formula	space group	case	functional	remark	result
PbClI(100)	P4/nmm, No. 129	7.1 Å thick film	DFT-r2SCAN	-	average nearest-neighbor distance 2.995 Å; extent of the slab's atomic coordinates along the surface normal 6.260 Å; minimum distance between any two atoms 2.811 Å
Ga3AlN3P	R3m	-	PET-MAD-S 1.6+D3(BJ) (machine-learned potential)	-	c44 77.30 GPa; Voigt-Reuss-Hill Poisson ratio ν_VRH 0.257; empirically predicted hardness H_V 13.66 GPa
cristobalite-type PNO	I2_12_12_1, No. 24	Sb_{P}, site fraction 1/12	DFT-PBEsol	doubtful: the cell isn't fully relaxed	substitutional energy 3.95 eV
NiAuZn3	P21/m	(010) surface, 3.7 Å film	DFT-r2SCAN	-	average nearest-neighbor distance 2.484 Å; extent of the slab's atomic coordinates along the surface normal 2.570 Å; minimum distance between any two atoms 2.436 Å
IrCuAl2	Cmme, No. 67	Al_{Cu}×, calculated in a cell of 32 atoms	DFT-PBEsol	-	near-Fermi-level density of states (DOS, window half-width ≈ 0.4 eV) 0.243 states/eV per atom
CdSb6S8I4	P-1, No. 2	S_{i}×, 38-atom supercell, referenced to the pure elements	DFT-r2SCAN	doubtful: it includes the strain energy of another functional's geometry	E_form 0.92 eV
MgGa2SnO6	R3	neutral Sn-on-Mg antisite, 40-atom cell	DFT-r2SCAN	-	average outward breathing displacement of the defect's nearest neighbours 0.148 Å; maximum host-atom displacement 0.300 Å
Hg5Zn3Te8	P1, No. 1	Zn_{Te}× (site 4 of 8), calculated in a cell of 32 atoms	DFT-HSE06	-	theoretical energy separation between the highest filled and lowest empty states 0.000 eV
BeCu2Cl4	I-42m	-	DFT-HSE06	-	theoretical largest spacing between adjacent energy levels near the Fermi level 4.042 eV; theoretical energy separation between the highest filled and lowest empty states 4.042 eV
Zr4SnC2Sb	P-6m2, No. 187	H_{i}×, calculated in a cell of 32 atoms	BEEF-vdW	-	near-Fermi-level density of states (DOS, window half-width ≈ 0.4 eV) 0.428 states/eV per atom
ZrInSb2	Amm2, No. 38	-	DFT-r2SCAN	-	near-Fermi-level density of states (DOS, window half-width ≈ 0.2 eV) 0.286 states/eV per atom; average v_F 7.499 10⁵ m/s
Zr5BSn3	P63/mcm	Bi substituting for Sn, 1 in 12	DFT-r2SCAN	-	lattice parameter a 8.558 Å; unit cell dimension c 5.834 Å; average of the 13 shortest interatomic distances from the doping site 3.236 Å; atomic volume change ΔΩ/Ω_0 0.278 %